Computed values

Compound & Space group & Theory & Bulk modulus [GPa] \\
\hline
Ac4N2O3 & C2/m & r2SCAN meta-GGA & 79 \\
CsMgAgTe2 & Cmme & DFT (PBEsol) & 17 \\
ordered TaGe0.5Si1.5 & C2 & MACE-MPA-0 (machine-learned potential) & 216 \\
ordered InP0.5As0.25Sb0.25 & P-4m2 & r2SCAN meta-GGA & 58 \\